{"compound": "SiH2Cl2 adsorbed on bare hexagonal La2O3(0001)", "system": "coverage 0.83 per nm², intact", "method": "r²SCAN+rVV10", "remark": "at best metastable, as a reacted form is lower in r2SCAN+rVV10", "shortest Cl(adsorbate)-La(surface) bond length [Å]": 3.02, "shortest H(adsorbate)-La(surface) bond length [Å]": 2.55, "shortest Si(adsorbate)-O(surface) bond length [Å]": 1.74, "largest Si-Cl bond length change, adsorbed minus free molecule [Å]": 0.134, "largest Si-H bond length change, adsorbed minus free molecule [Å]": 0.043}